DFT results

Crystal & Symmetry & Theory & Result \\
\hline
Co₂Ni₂Pt₃ & C2/m & r2SCAN meta-GGA & sizes of spin moments (with spin-orbit coupling, Co) 2.15 μB; sizes of spin moments (with spin-orbit coupling, Ni) 0.86 μB; sizes of spin moments (with spin-orbit coupling, Pt) 0.29 μB; net spin moment (with spin-orbit coupling) 6.52 μB per formula unit \\
Cu₆GeSi & P4/mmm & r2SCAN meta-GGA & states at the Fermi level 0.31 per eV per atom \\